Calculated properties

Formula  Symmetry  Case  Functional  Result
CrPO4F  C2/c  -  r²SCAN  lattice constant a 6.621 Å; lattice constant b 7.759 Å; unit cell dimension c 7.124 Å
BaCu2Ga5  Immm  Ni substituting for Cu, 1 in 8  r²SCAN  lattice constant a 4.159 Å; lattice constant b 7.098 Å; unit cell dimension c 10.09 Å; average nearest-neighbor distance at the 7-coordinate dopant site 2.467 Å; relative change in mean atomic volume -0.489 %
CsF2  -  (001) film, about 11 Å thick  GGA-PBEsol  lattice constant a 4.151 Å; mean nearest-neighbour (NN) spacing 2.223 Å; thickness excluding van der Waals radii 8.823 Å
Na$_2$CaGeCl$_6$  R3  Br$_\text{Cl}$ (site 1 of 2), 1 out of 24  HSE  lattice constant a 6.994 Å; unit cell dimension c 18.68 Å; average nearest-neighbor distance at the 4-coordinate dopant site 2.886 Å; relative change in mean atomic volume 0.689 %
NbAu$_2$  P6/mmm  Fe$_\text{Au}$, 1 out of 18  r²SCAN  lattice constant a 4.648 Å; unit cell dimension c 2.736 Å; average nearest-neighbor distance at the 11-coordinate dopant site 2.832 Å; relative change in mean atomic volume -0.852 %
Nb2W5Mo5  C2/m  -  r²SCAN  lattice constant a 9.565 Å; lattice constant b 4.496 Å; unit cell dimension c 9.521 Å
Ti3IrRh2  P4/mmm  V substituting for Ti (next to 8 Rh and 4 Ti), 1 in 12  r²SCAN  lattice constant a 2.932 Å; unit cell dimension c 10.28 Å; average nearest-neighbor distance at the 12-coordinate dopant site 2.797 Å; relative change in mean atomic volume -0.205 %
rhombohedral bismuth  #166  substitutional aluminum impurity, 1 in every 32 substituted  r²SCAN  lattice constant a 4.501 Å; unit cell dimension c 12.44 Å; average nearest-neighbor distance at the 6-coordinate dopant site 3.229 Å; relative change in mean atomic volume -1.154 %
La$_3$RhZn$_3$Sn$_2$  P-62m  -  r²SCAN  lattice constant a 7.250 Å; unit cell dimension c 4.774 Å; volumetric mass density 7.284 g cm⁻³; mean nearest-neighbour (NN) spacing 2.774 Å; avg. distance from Sn to its 9 NNs 3.178 Å
Co$_2$HfGe$_2$  Fmmm  -  r²SCAN  lattice constant a 5.340 Å; lattice constant b 5.341 Å; unit cell dimension c 9.934 Å; volumetric mass density 10.35 g cm⁻³; mean nearest-neighbour (NN) spacing 2.410 Å; avg. distance from Ge to its 5 NNs 2.306 Å
Ni5CuGe2  Pbam  Bi substituting for Ge, 1 in 8  r²SCAN  lattice constant a 5.049 Å; lattice constant b 10.12 Å; unit cell dimension c 3.615 Å; average nearest-neighbor distance at the 12-coordinate dopant site 2.633 Å; relative change in mean atomic volume 3.025 %
Mg$_2$Cd$_2$Se$_3$Te  C2  Ga$_\text{Cd}$, 1 out of 8  r²SCAN  lattice constant a 13.72 Å; lattice constant b 6.151 Å; unit cell dimension c 6.153 Å; average nearest-neighbor distance at the 4-coordinate dopant site 2.658 Å; relative change in mean atomic volume -0.119 %
Hf$_2$Zr$_3$Se$_{10}$  P-1  S$_\text{Se}$ (site 3 of 5), 1 out of 20  r2SCAN+D3(BJ)  lattice constant a 3.770 Å; lattice constant b 9.010 Å; unit cell dimension c 11.70 Å; average nearest-neighbor distance at the 3-coordinate dopant site 2.552 Å; relative change in mean atomic volume -0.537 %
RaCa$_2$Sb$_2$  P-3m1  S$_\text{Sb}$, 1 out of 12  r²SCAN  lattice constant a 5.173 Å; unit cell dimension c 8.592 Å; average nearest-neighbor distance at the 4-coordinate dopant site 2.904 Å; relative change in mean atomic volume -1.952 %
TiNb$_2$Zn$_6$  P6/mmm  -  r²SCAN  lattice constant a 7.298 Å; unit cell dimension c 2.954 Å; volumetric mass density 7.628 g cm⁻³; mean nearest-neighbour (NN) spacing 2.566 Å; minimum interatomic distance 2.426 Å
tetragonal silicon disulfide  -  Se$_\text{Si}$, 1 out of 8  r²SCAN  lattice constant a 5.623 Å; unit cell dimension c 8.756 Å; average nearest-neighbor distance at the 4-coordinate dopant site 2.411 Å; relative change in mean atomic volume 3.194 %
LaZnSn  P6$_3$/mmc  Zr$_\text{La}$ (site 1 of 2), 1 out of 12  r²SCAN  lattice constant a 4.558 Å; unit cell dimension c 17.16 Å; average nearest-neighbor distance at the 12-coordinate dopant site 3.423 Å; relative change in mean atomic volume -2.162 %
Sc2MnGaC  C2/m  -  r²SCAN  lattice constant a 6.407 Å; lattice constant b 6.403 Å; unit cell dimension c 3.683 Å; volumetric mass density 4.981 g cm⁻³; mean nearest-neighbour (NN) spacing 2.226 Å; avg. distance from Ga to its 12 NNs 3.013 Å
Sb$_2$STe$_2$  R3m  Bi$_\text{Te}$ (6-fold site), 7.14% Bi-doped, under +1.2% (0001) epitaxial strain  rev-vdW-DF2  lattice constant a 4.234 Å; unit cell dimension c 28.81 Å; average nearest-neighbor distance at the 6-coordinate dopant site 3.165 Å; relative change in mean atomic volume 0.335 %
TiMo$_5$Al$_2$  P-4m2  -  r²SCAN  lattice constant a 4.975 Å; unit cell dimension c 4.930 Å
NiAs-type scandium monotelluride  P6$_3$/mmc  W$_\text{Sc}$, W doping level: 12.5%  r²SCAN  lattice constant a 4.014 Å; unit cell dimension c 7.065 Å; average nearest-neighbor distance at the 6-coordinate dopant site 2.881 Å; relative change in mean atomic volume -4.090 %
RbAg$_3$Se$_2$  P-3m1  As$_\text{Se}$, 1 out of 12  r²SCAN  lattice constant a 5.827 Å; unit cell dimension c 6.381 Å; average nearest-neighbor distance at the 3-coordinate dopant site 2.504 Å; relative change in mean atomic volume -0.317 %
BaIrCu  C2/m  Ca$_\text{Ba}$, 1 out of 12  r²SCAN  lattice constant a 11.69 Å; lattice constant b 4.438 Å; unit cell dimension c 6.111 Å; average nearest-neighbor distance at the 11-coordinate dopant site 3.322 Å; relative change in mean atomic volume -1.334 %
MoSSe  -  Cl substituting for S in a sheet, 1 in 12  r²SCAN  lattice constant a 3.266 Å; thickness excluding van der Waals radii 3.291 Å; average nearest-neighbor distance at the 3-coordinate dopant site 2.510 Å; per-atom area change ΔA/A$_0$ 0.978 %